DFT results

DFT (PBEsol) run on hexagonal WNi₃ (0001) [P6₃/mmc, No. 194], t_film = 6.3 Å finished: density of states within about 0.2 eV of the Fermi level = 0.698 states/eV per atom
DFT-LDA run on hexagonal AlB₂ (101̄1) [P6/mmm, No. 191], t_film = 6.1 Å finished: density of states within about 0.2 eV of the Fermi level = 0.289 states/eV per atom
hybrid DFT (HSE06) run on trigonal In₃AlSb₄ (112̄0) [P3m1, No. 156], t_film = 11.3 Å finished: ionization energy = 5.08 eV
HSE12+SOC run on rhombohedral Li₄SrBi₂ (112̄0) [R3̄m, No. 166], t_film = 4.8 Å finished: ionization energy = 3.39 eV
DFT-LDA run on L12 Pd₃Sn [Pm3̄m, No. 221], Ag_{Pd}, on 1 of 24 sublattice sites finished: calculated gap between filled and empty levels = 0.000 eV
HSE12s+SOC run on cubic NbSi (0 0 1) [P2₁3, No. 198], t_film = 5.0 Å finished: calculated band gap = 0.00 eV
hybrid DFT (HSE06) run on cubic AuIn₂ [Fm3̄m, No. 225], Ag_{In}, on 1 of 16 sublattice sites finished: density of states within about 0.4 eV of the Fermi level = 0.299 states/eV per atom
hybrid DFT (HSE06) run on Ca3MgIn [Cmcm], (001) surface, 10.9 Å film finished: density of states within about 0.2 eV of the Fermi level = 0.490 states/eV per atom
DFT (PBEsol) run on monoclinic Li₂Cu₂In₈AsP₃S₈ [Pm, No. 6] finished: volume = 23.0 Å³/atom
DFT-LDA run on rhombohedral Zn₃Al₂Te₆ [R3, No. 146] finished: mean electron mass = 0.12 m_e
DFT (PBEsol) run on rhombohedral Nb₂WTiC₄ (112̄0) [R3m, No. 160], t_film = 6.2 Å finished: work function = 4.12 eV
BEEF-vdW run on orthorhombic CuAl₂AsSe₂ [F222, No. 22] finished: hole mass (harmonic mean over directions) = 0.358 m_e
SOGGA run on monoclinic PtCd₃Ag [Cm, No. 8] (remark: doubtful: it includes the strain energy of another functional's geometry) finished: energy of formation = -0.15 eV/atom
DFT (PBEsol) run on orthorhombic Sc₆Zn₅Sn [Cmmm, No. 65] finished: elastic Debye temperature = 349.6 K
DFT (PBEsol) run on hexagonal Sc₂Zn₃Al [P6₃/mmc, No. 194], Al_{Sc}[0], calculated in a cell of 36 atoms finished: density of states within about 0.4 eV of the Fermi level = 0.719 states/eV per atom
DFT-LDA run on monoclinic YWO₄ (0 1 0) [C2/c, No. 15], t_film = 16.4 Å finished: work function = 3.77 eV